Calculated properties

Formula & Case & Functional & Remark & Strain imposed on the film's plane through the basal lattice constant (positive if tensile) [%] & Strain imposed on the film's plane through lattice constant c (positive if tensile) [%] \\
\hline
rutile TiO2 with 2 Al for Ti and 1 O vacancy in 8 formula units & lowest arrangement found, (110) film clamped to the lattice of IrO2, space group Cm & r²SCAN+rVV10 & not checked against measurements; the film keeps a shear from its dopants' order & -1.32 & 7.01 \\